compound; case; method; remark; result
gaseous Si(NH2); name: amidosilicon; ωB97M-V//ωB97X-D3(BJ); not checked against measurements; "vertical ionization energy 6.70 eV; adiabatic ionization energy 6.63 eV"
gaseous CFBrI; name: bromofluoroiodomethyl radical; PBE0-D3(BJ)//ωB97X-D3(BJ); not checked against measurements; "vertical ionization energy 8.53 eV; vertical electron affinity 0.94 eV; adiabatic electron affinity 2.27 eV; anion vertical detachment energy 3.27 eV"
gaseous Si(nPr)(OMe); name: methoxo(propyl)silicon; CCSD(T)//ωB97X-D3(BJ); not checked against measurements; "vertical ionization energy 8.19 eV; adiabatic ionization energy 7.73 eV; adiabatic electron affinity 0.17 eV; anion vertical detachment energy 0.35 eV"
gaseous CoCl2(OMe2); name: dichloro(dimethyl ether)cobalt; r²SCAN-D4//ωB97X-D3(BJ); not checked against measurements; "vertical ionization energy 8.76 eV; adiabatic ionization energy 8.33 eV; vertical electron affinity 1.52 eV; adiabatic electron affinity (the anion is in loosely held pieces) 1.93 eV"
gaseous AlH(PH3); name: hydrido(phosphine)aluminium; CCSD(T)//ωB97X-D3(BJ); not checked against measurements; "vertical ionization energy 7.43 eV; adiabatic ionization energy 6.98 eV; vertical electron affinity 0.19 eV; adiabatic electron affinity 0.29 eV; anion vertical detachment energy 0.42 eV"
gaseous SiMe; name: methylsilicon; PBE0-D3(BJ)//ωB97X-D3(BJ); not checked against measurements; "vertical ionization energy 7.20 eV; adiabatic ionization energy 7.10 eV; vertical electron affinity 0.83 eV; anion vertical detachment energy 0.96 eV"
gaseous S(OH)2; name: dihydroxosulfur; r²SCAN-D4//ωB97X-D3(BJ); not checked against measurements; "vertical ionization energy 9.08 eV; adiabatic ionization energy 8.61 eV"
gaseous Mg(OH)(OiPr); name: hydroxo(isopropoxo)magnesium; PBE0-D3(BJ)//ωB97X-D3(BJ); not checked against measurements; "vertical ionization energy 9.12 eV; adiabatic ionization energy 8.73 eV; adiabatic electron affinity 0.51 eV; anion vertical detachment energy 1.27 eV"
gaseous RuI(CO)2; name: dicarbonyliodoruthenium; r²SCAN-D4//ωB97X-D3(BJ); not checked against measurements; "vertical ionization energy 8.74 eV; adiabatic ionization energy 8.41 eV; adiabatic electron affinity 2.76 eV"
gaseous Mo(PhEt); name: (ethylbenzene)molybdenum; B2GP-PLYP-D3(BJ)//ωB97X-D3(BJ); not checked against measurements; "vertical ionization energy 5.81 eV; adiabatic ionization energy 5.79 eV; vertical electron affinity 0.52 eV; adiabatic electron affinity 0.60 eV; anion vertical detachment energy 0.55 eV"
gaseous MoCl(CO)5; name: pentacarbonylchloromolybdenum; B2GP-PLYP-D3(BJ)//ωB97X-D3(BJ); not checked against measurements; "vertical ionization energy 8.29 eV; adiabatic ionization energy 7.99 eV; vertical electron affinity 3.34 eV; adiabatic electron affinity 3.67 eV; anion vertical detachment energy 3.94 eV"
gaseous TiCl3(StBu); name: (tert-butanethiolato)trichlorotitanium; B2GP-PLYP-D3(BJ)//ωB97X-D3(BJ); not checked against measurements; "vertical ionization energy 9.39 eV; vertical electron affinity 1.89 eV; adiabatic electron affinity 2.34 eV; anion vertical detachment energy 2.61 eV"
gaseous GaH(OH)2; name: hydridodihydroxogallium; PBE0-D3(BJ)//ωB97X-D3(BJ); not checked against measurements; "vertical ionization energy 11.02 eV; adiabatic ionization energy 10.35 eV; adiabatic electron affinity 0.29 eV; anion vertical detachment energy 1.33 eV"
gaseous Si(SiMe3)Cl2; name: dichloro(trimethylsilyl)silicon; PBE0-D3(BJ)//ωB97X-D3(BJ); not checked against measurements; "vertical ionization energy 7.69 eV; vertical electron affinity 1.27 eV; adiabatic electron affinity 2.02 eV; anion vertical detachment energy 2.62 eV"
gaseous RhBr; name: rhodium monobromide; B2GP-PLYP-D3(BJ)//ωB97X-D3(BJ); "not checked against measurements; includes a large, rough spin-orbit shift"; "vertical ionization energy 8.83 eV; adiabatic ionization energy 8.74 eV"
gaseous GeH(NH2)2; name: diamidohydridogermanium; CCSD(T)//ωB97X-D3(BJ); not checked against measurements; "vertical ionization energy 7.31 eV; adiabatic ionization energy 6.23 eV; vertical electron affinity 0.64 eV; adiabatic electron affinity 1.46 eV; anion vertical detachment energy 2.39 eV"
gaseous HfCpF3; name: (cyclopentadienyl)trifluorohafnium; PBE0-D3(BJ)//ωB97X-D3(BJ); not checked against measurements; "vertical ionization energy 9.80 eV; adiabatic ionization energy 9.27 eV"
gaseous IrCp(NCMe); name: (acetonitrile)(cyclopentadienyl)iridium; ωB97M-V//ωB97X-D3(BJ); not checked against measurements; "vertical ionization energy 5.67 eV; adiabatic ionization energy 5.55 eV; adiabatic electron affinity 0.69 eV; anion vertical detachment energy 1.43 eV"
gaseous FeI2(CO)4; name: tetracarbonyldiiodoiron; r²SCAN-D4//ωB97X-D3(BJ); not checked against measurements; "vertical ionization energy 8.19 eV; adiabatic ionization energy (the cation is rearranged) 8.11 eV; adiabatic electron affinity 2.60 eV"
gaseous CHCl2I; name: dichloroiodomethane; PBE0-D3(BJ)//ωB97X-D3(BJ); -; "vertical ionization energy 9.68 eV; adiabatic ionization energy 9.61 eV"
gaseous Mg(OAc); name: (acetato)magnesium; PBE0-D3(BJ)//ωB97X-D3(BJ); not checked against measurements; "vertical ionization energy 6.99 eV; adiabatic ionization energy 6.83 eV; vertical electron affinity 0.73 eV; adiabatic electron affinity 0.88 eV; anion vertical detachment energy 1.06 eV"
gaseous AuCl; name: gold monochloride; PBE0-D3(BJ)//ωB97X-D3(BJ); "not checked against measurements; includes a large, rough spin-orbit shift"; "vertical ionization energy 10.27 eV; adiabatic ionization energy 10.27 eV"
gaseous ZrCl(OH); name: chloro(hydroxo)zirconium; ωB97M-V//ωB97X-D3(BJ); "not checked against measurements; a ground state's spin is unsure; not a one-electron transition, so may not be a spectrum's first strong band"; vertical ionization energy 6.86 eV
gaseous GeH2I2; name: diiodogermane; PBE0-D3(BJ)//ωB97X-D3(BJ); -; vertical ionization energy 9.22 eV
gaseous ReO3F; name: fluorotrioxorhenium; CCSD(T)//ωB97X-D3(BJ); not checked against measurements; "vertical ionization energy 12.65 eV; adiabatic ionization energy 12.31 eV; vertical electron affinity 0.90 eV; adiabatic electron affinity 1.76 eV; anion vertical detachment energy 2.56 eV"
gaseous Si(OH)(OtBu); name: (tert-butoxo)(hydroxo)silicon; ωB97M-V//ωB97X-D3(BJ); not checked against measurements; "vertical ionization energy 9.11 eV; adiabatic ionization energy 8.46 eV"
gaseous ZrCl3(OMe); name: trichloro(methoxo)zirconium; B2GP-PLYP-D3(BJ)//ωB97X-D3(BJ); not checked against measurements; "vertical ionization energy 11.47 eV; adiabatic ionization energy 10.66 eV; vertical electron affinity 0.09 eV; adiabatic electron affinity 0.89 eV; anion vertical detachment energy 1.77 eV"
gaseous PMe3; name: trimethylphosphine; r²SCAN-D4//ωB97X-D3(BJ); this method's mean absolute error is over its lab check's limit; vertical ionization energy 8.29 eV
gaseous MoMe6; name: hexamethylmolybdenum; r²SCAN-D4//ωB97X-D3(BJ); not checked against measurements; "vertical ionization energy 8.27 eV; adiabatic ionization energy (the cation is in loosely held pieces) 5.47 eV; vertical electron affinity 0.92 eV; adiabatic electron affinity 1.73 eV; anion vertical detachment energy 2.00 eV"
gaseous ZrF4(AsH3); name: (arsine)tetrafluorozirconium; ωB97M-V//ωB97X-D3(BJ); not checked against measurements; "vertical ionization energy 11.40 eV; adiabatic ionization energy (the cation is in loosely held pieces) 9.55 eV; adiabatic electron affinity 0.33 eV; anion vertical detachment energy 1.28 eV"
gaseous FeCp(OH); name: (cyclopentadienyl)(hydroxo)iron; PBE0-D3(BJ)//ωB97X-D3(BJ); not checked against measurements; "vertical ionization energy 8.00 eV; vertical electron affinity 0.37 eV; adiabatic electron affinity 0.51 eV; anion vertical detachment energy 0.66 eV"
gaseous Rh(iPr-amd); name: (N,N'-diisopropylacetamidinato)rhodium; ωB97M-V//ωB97X-D3(BJ); "not checked against measurements; a ground state's spin is unsure; spin-contaminated"; "vertical ionization energy 6.27 eV; adiabatic ionization energy 6.13 eV; adiabatic electron affinity 0.29 eV"